{"formula": "exchange reaction RuH2Cl2(g) + SiH4(g) → RuH3Cl(g) + SiH3Cl(g)", "xc": "ωB97X-D3(BJ)", "singlet TS entropy with respect to the isolated reactants (step 2 of 2, 298 K, 1 bar) [J/(mol K)]": -156.6, "zero-point vibrational energy (ZPVE) of the transition state relative to the separated reactants for singlet step 2 of 2 [kJ/mol]": 12.9}
{"formula": "one N2 molecule on free-standing graphene with a divacancy whose 4 rim atoms are replaced by N", "xc": "rev-vdW-DF2 on r2SCAN+rVV10 geometries", "remark": "r2SCAN+rVV10 missed its lab check on the few such cases measured; the gas bonds to the opening on its way, and may stay there; the molecule splits and forms again on the way; partly strain, at r2SCAN+rVV10's lattice constant", "ΔE (free gas → permeation TS) [eV]": 4.76, "permeation barrier from the physisorbed state [eV]": 4.92}